First-principles data

Crystal	Symmetry	Method	Bulk modulus [GPa]
InAl2Sb3	Imm2	PET-OMAD-S (machine-learned potential)	45
CsRbIBr	Imm2	vdW-DF-cx	13
Al2GeS	I-42d	LDA	68
ZnRuGa	Cmcm	PBEsol	162
Bi3SbO2S4	Cm	PBEsol	50
Sr3SiO5	P-43m	PBEsol	95
PtAl7	Fm-3m	EAM (force field)	102
ScZn2	P6/mmm	PET-MAD-S 1.6 (machine-learned potential)	75